Calculated properties

Task: estimate the r²SCAN+rVV10 result for the etch step (*N)2(*NH)ZrF + HF(g) + H2O(g) → (*N)2ZrF2···*NH2 + H2O(g) (HF adding across the Zr-N back bond (to *NH), with H2O as the proton's relay; Zr in place of the reacting Si atom; the site also has a dative bond to *NH) on (0001) surface of β-Si₃N₄ terminated by NH₂ (6.0 nm⁻²) and NH (6.0 nm⁻²) (supercell cross-section 1.50 nm²).
Answer: theoretical pre-reaction bandgap of the thin slab with surface states 3.83 eV and theoretical electronic gap of the thin product slab (surface states included, no gas-phase products present) 3.81 eV

Task: estimate the ωB97M(2)//PBE0-D3(BJ) result for the gas-phase reaction ReBr → Re + Br (remark: a ground state's spin is unsure).
Answer: enthalpy of bond dissociation at 298 K 248.1 kJ mol⁻¹

Q: What does DFT-r2SCAN give for an O atom (bonded to 2 In and 2 Ga; 2.81 Å from the defect) at an O vacancy holding one H (charge +1; as H on metal; the missing O was bonded to 2 Ga and 1 Zn; nearest metals Ga at 1.8 Å, Zn at 1.9 Å, Ga at 2.6 Å, Ga at 2.7 Å and Ga at 3.7 Å) in a-In–Ga–Zn–O with cation ratio In:Ga:Zn = 2:1:1 (remark: not checked against measurements; a learned potential made the glass; without the cell's charged background, about 0.2 eV higher per unit of positive charge; with the core hole its sign may differ)?
A: The O 1s XPS binding energy shift (initial-state approximation) referenced to the mean of all O sites in the defect-free film is 0.94 eV and the initial-state contribution to the O 1s binding energy shift, referenced to the same atom with no defect present is 0.05 eV.

Q: What does PW6B95-D3(BJ)//ωB97X-D3(BJ) give for the gas-phase insertion pathway from MoO₂Br₂ + SiF₂ to MoO₂(SiBrF₂)Br (remark: the same calculation in ωB97M-V missed its lab check on activation energies; a lower saddle may exist; part of the path wasn't followed, so the barrier may be higher)?
A: The enthalpy barrier at 298 K for the singlet channel relative to the free reactants is -0.3 kJ mol⁻¹.

Q: What does r²SCAN ΔSCF on r²SCAN+rVV10 geometries give for a surface Mo atom (bonded to 14 Mo, and to N of the adsorbate; 3.3 Å below the adsorbate-free surface's top heavy atom) beside reacted NF3 (split into N (on Mo) and 3 × F (on Mo)) on O-covered Mo(110) (0.50 ML, threefold sites, 2×1) (at a coverage of 0.89/nm²) (remark: its lab check passed, but had no case like this; other products may be lower)?
A: The Mo 3d5/2 binding energy (referenced to the Fermi level, calibrated to one measured line) is 228.04 eV, the ΔBE(Mo 3d5/2) vs. the substrate peak is 0.15 eV, the initial-state contribution to the Mo 3d5/2 core-level shift relative to the substrate peak is 0.20 eV and the screening component of the substrate-referenced molybdenum 3d5/2 binding-energy shift is -0.05 eV.

Q: What does optB88-vdW//rev-vdW-DF2 give for the reaction CHCHCHCCHCHC* + O* → CCHCHCCHCHC* + OH* on Rh(211) (remark: not checked against measurements)?
A: The reaction energy at infinite separation of the adsorbed species is -0.68 eV.

Task: estimate the r²SCAN-D4//ωB97X-D3(BJ) result for dissociative electron attachment to gas-phase MoI₃ yielding MoI₂⁻ + I (remark: not checked against measurements).
Answer: thermochemical reaction threshold ΔE(0 K) -0.13 eV

Q: What does transition-state theory on rev-vdW-DF2//r²SCAN+rVV10 give for the reaction [C6H13S]* + Hf(NMe2)4 → NMe2* + [C6H13S]Hf(NMe2)3 (Hf(NMe2)4 = tetrakis(dimethylamido)hafnium) at a full inhibitor layer of hexanethiol (bound by HexSH → C6H13S* + ½ H2; 6.1 per nm²) on bare Cu(111) (1.48 nm² cell, gas at 10 Pa) (remark: not checked against measurements; a surface atom is drawn up, over an unknown barrier; an inhibitor lifts off the surface, over an unknown barrier; from a constrained structure, not a true saddle; the final products' energy is unknown; with estimated vibrations)?
A: The log10 of the net rate per site in s⁻¹ at 150 °C, ignoring competing reactions is -41.9, the log10 of the net rate per site in s⁻¹ at 250 °C, ignoring competing reactions is -34.9 and the log10 of the net rate per site in s⁻¹ at 350 °C, ignoring competing reactions is -30.1.

Task: estimate the r²SCAN ΔSCF on r²SCAN+rVV10 geometries result for a C atom (bonded to N and 3 C) of intact adsorbed tBuNH2 on pristine RuAl(110) (at a coverage of 1.00/nm²) (remark: its lab check passed, but had no case like this; the hole is probably overscreened in this small cell).
Answer: C 1s binding energy (referenced to the Fermi level, calibrated to one measured line) 286.55 eV

Q: What does scalar-relativistic MP2 give for an isolated pair of neutral Ti and Br atoms (lowest electronic state found, classical scattering by the repulsive part of the potential, by centre-of-mass energy) (remark: not checked against measurements)?
A: The momentum-transfer cross section at 100 eV is 4.03 Å², the momentum-transfer cross section at 300 eV is 2.42 Å² and the momentum-transfer cross section at 1000 eV is 1.21 Å².

Q: What does DFT-r2SCAN give for Y on Si's site in zinc-blende SiGe (F-43m) (an ordered alloy, net spin 0 μB at charge +1 and 1 μB at charge 0) (remark: this method missed its lab check)?
A: The E(+1/0) - E_VBM is 0.05 eV and the E_CBM - E(+1/0) is 0.72 eV.

Q: What does r²SCAN+rVV10 give for a shorted MIM structure with TiC(001) plates and a (001)-oriented P4mm KNbO₃ insulator (16 cation planes thick, ending in NbO2 below and KO above, rock-salt TiC strained to fit the film, abrupt single-domain model, polarized toward the top interface) (remark: not checked against measurements; the electrode is strained by up to 8.1%; sensitive to the k-mesh; carriers spilled into the film in r2SCAN+rVV10, so barriers and fields reflect a pinned band edge, not the interface)?
A: The electric field across the film thickness (negative when opposing the polarisation) is -2.0 MV/cm.

Q: What does LAK ΔSCF on r²SCAN geometries give for an In atom (neighbours O at 2.09, 2.09, 2.12, 2.17 and 2.20 Å; nearest metal In at 3.05 Å; 2.41 Å from the defect) at interstitial H (charge +1; as a hydroxyl; nearest metals Zn at 2.4 Å, In at 2.4 Å, In at 2.7 Å, In at 2.8 Å and In at 3.0 Å) in amorphous In-Ga-Zn oxide (In:Ga:Zn = 4:2:3) (remark: not checked against measurements; a learned potential made the glass; without the cell's charged background, about 0.2 eV higher per unit of positive charge)?
A: The In 3d chemical shift in binding energy, referenced to the average of all In sites in the defect-free film is -0.24 eV.

Task: estimate the PBE0-D3(BJ) result for the gas-phase reaction Ir(allyl)(CO)2 → Ir(allyl)(CO) + CO.
Answer: initial-state Ir-C bond length for the ligand that is lost 1.863 Å, summed Wiberg-Mayer bond order to the departing ligand 1.05, relaxed force constant of the bond that breaks 384 N/m, net charge on the dissociating ligand in the undissociated reactant from Bader analysis -0.16 e and De (frozen fragment geometries) 293 kJ mol⁻¹

Q: What does r²SCAN-D4//PBE0-D3(BJ) give for the gas-phase reaction Sn(NEtMe)2 → Sn(NHMe)(NEtMe) + C2H4 (remark: not checked against measurements)?
A: The enthalpy change of the reaction at 298 K is 76.8 kJ mol⁻¹.

Task: estimate the HSE06 on r²SCAN geometries result for an In atom (bonded to 4 O and 1 H; to 5 O without the defect; 1.90 Å from the defect) at an O vacancy holding two H (charge +2; as one H on metal and a hydroxyl; the missing O was bonded to 2 In and 2 Zn; nearest metals Zn at 1.8 Å, In at 2.1 Å, In at 2.4 Å, Zn at 3.0 Å and Ga at 3.4 Å) in amorphous In-Ga-Zn oxide (In:Ga:Zn = 1:1:2) (remark: such values missed their lab check, which had only other elements; a learned potential made the glass).
Answer: C_Q(¹¹⁵In) 173 MHz

Q: What does ωB97M-V/SMD//B3LYP-D4 with no outer waters give for the dication [Cr(C₂H₃N₃)(OH)(H₂O)₄]²⁺ in water (octahedral, quartet, ligand bound by 1 ring N, protonated at ring N; ligand, in any protonation state: 1,2,4-triazole)?
A: The IAO charge on Cr is 1.53 e, the intrinsic atomic orbital charge on the 1,2,4-triazole ligand is 0.32 e, the mean IAO partial charge on the H₂O ligands is 0.17 e, the intrinsic atomic orbital (IAO) charge of the hydroxo ligand is -0.54 e, the net atomic charge of the most positive H from IAO population analysis is 0.447 e and the Cr spin population is 2.91.

Task: estimate the transition-state theory on RPBE with r²SCAN+rVV10's prefactor result for a single Ir atom adsorbed on the Ru(0001) surface at a biaxial tensile strain of 3% (remark: not checked against measurements).
Answer: per-path rate constant for hopping in the lowest-barrier direction at 25 °C 22 s⁻¹, per-path rate constant for hopping in the lowest-barrier direction at 100 °C 3700 s⁻¹, per-path rate constant for hopping in the lowest-barrier direction at 250 °C 1.3e+06 s⁻¹ and per-path rate constant for hopping in the lowest-barrier direction at 400 °C 3.3e+07 s⁻¹

Task: estimate the r²SCAN+rVV10 result for the etch step (*Si)2(*SiH)Si(OH) + H2O(g) + NH3(g) → (*Si)2Si(OH)2 + *SiH2 + NH3(g) (H2O breaking the Si-Si dimer bond, with NH3 as the proton's relay) on (2×1) Si(100) with H on every dimer atom, one each (1.18 nm^2 surface supercell) (remark: the saddle covers only part of the step).
Answer: silicon-oxygen distance in the transition-state geometry, for the bond that forms 1.76 Å, nitrogen-hydrogen distance in the transition-state geometry, for the bond that forms 1.09 Å, silicon-hydrogen distance in the transition-state geometry, for the bond that forms 2.88 Å, interatomic O-H distance in the activated complex (bond cleaved by the reaction) 1.53 Å, interatomic N-H distance in the activated complex (bond cleaved by the reaction) 1.02 Å and Si-Si interatomic distance at the saddle point, a bond the reaction breaks 2.96 Å

Q: What does DFT-HSE06 give for Cu_Si in alpha-quartz silica (most stable geometry for each charge state) (remark: not checked against measurements)?
A: The E(−1/−2) - E_VBM is 4.33 eV, the linear pressure coefficient of ε(-1/-2) − E_VBM is 32 meV/GPa and the rate of change with pressure of EC − ET for the (-1/-2) level is 73 meV/GPa.

Task: estimate the HSE06 on r²SCAN geometries result for an O atom (bonded to 1 In and 2 Ga; 3.07 Å from the defect) at an O vacancy (charge +2; the missing O was bonded to 2 In and 1 Ga; nearest metals In at 2.4 Å, Ga at 2.5 Å, In at 2.6 Å, Ga at 3.2 Å and In at 3.4 Å) in a-InGaZnO₄ (low density, 5.24 g/cc) (remark: such values missed their lab check; a learned potential made the glass).
Answer: ¹⁷O quadrupole coupling constant (C_Q) 5.19 MHz

Task: estimate the DFT-HSE06 result for Oᵢ in wurtzite cadmium sulfide (remark: a lower state may be missing; this method missed its lab check).
Answer: most positive stable charge 1 e and lowest stable charge state 0.00 e

Task: estimate the ωB97M-V//ωB97X-D3(BJ) result for the fragmentation pathway [CFClI]⁺ → CFCl + [I]⁺ (gas phase) (remark: not checked against measurements).
Answer: dissociation energy D_0 3.59 eV

Q: What does rev-vdW-DF2 give for the reaction CCCCC* → CCC* + C2* on Si-terminated tetragonal WSi2(112) (remark: not checked against measurements; the surface itself rearranges)?
A: The reaction energy at infinite separation of the adsorbed species is 0.90 eV.